At the r2SCAN+rVV10 level, C13H14FNO7S (P21) shows a hull distance of 184 meV/atom, an E_coh of 4.89 eV/atom and a crystal density of 1.71 g/cm³. According to DFT (r2SCAN), CaSn5 (Cmmm) has an imaginary part of the interband dielectric function at 3 eV of 10 and an imaginary part of the interband dielectric function at 5 eV of 3.7. According to r2SCAN+rVV10, Au2P2S6 (C2/m) has a ⟨V_Bader⟩(Au) of 20.1 Å³, a ⟨V_Bader⟩(P) of 10.7 Å³ and a ⟨V_Bader⟩(S) of 25.9 Å³. At the DFT (r2SCAN) level, Fe3Rh (P4/mmm) shows an EFG Vzz (Rh) of 0.32 ×10²¹ V/m² and an electric field gradient asymmetry η at the rhodium nucleus of 0.00. According to DFT (r2SCAN), LaPtZn2Ga (Imm2) has a Bader partial charge averaged over La sites of 1.62 e, a Bader partial charge averaged over Pt sites of -1.44 e, a Bader partial charge averaged over Zn sites of -0.11 e and a Bader partial charge averaged over Ga sites of 0.05 e. At the r2SCAN with spin–orbit coupling level, Cs2K2Cd3O5 (P-1) shows a spin splitting ΔEVB of 0.00 meV, a valence-band spin-splitting constant of 0.00 eV Å, a SOC-induced conduction-band spin splitting of 0.00 meV and a SOC-induced spin-splitting parameter α (conduction band) of 0.00 eV Å. According to hybrid DFT (HSE06), Li3BiZn2O6 (C2/m) has a calculated band gap Eg of 3.11 eV. According to DFT (r2SCAN), AcAg2O4 (C2/c) has a me*[010] of 1.6 m0, a me* at 19° from c of 2.5 m0 and a CB effective mass me* at 19° from the a* direction of 9.3 m0. At the DFT (r2SCAN) level, Ca6Mg2Ir (Fm-3m) shows a plasma frequency of 3.38 eV, a root-mean-square Fermi velocity of 5.28 ×10⁵ m/s and a ρ0 × λ of 23.9 ×10⁻¹⁶ Ω m². At the DFT (r2SCAN) level, Sr3Zn3Ge2 (Cmcm) shows a plasma frequency of 2.09 eV, a root-mean-square Fermi velocity of 3.51 ×10⁵ m/s, a ρ0 × λ of 42.1 ×10⁻¹⁶ Ω m², a smallest intraband plasma frequency of 1.45 eV, a largest intraband plasma frequency of 2.87 eV and a product of resistivity and electron mean free path along the most favourable axis of 23.3 ×10⁻¹⁶ Ω m². According to r2SCAN+rVV10, Ba3MgO (Pm-3m) has a magnetic moment per atom of 0.00 μ_B/atom. According to DFT (r2SCAN), Ca2LaBiO6 (R-3) has a mn* parallel to the (001) plane of 1.1 m0 and a me* along c of 0.98 m0.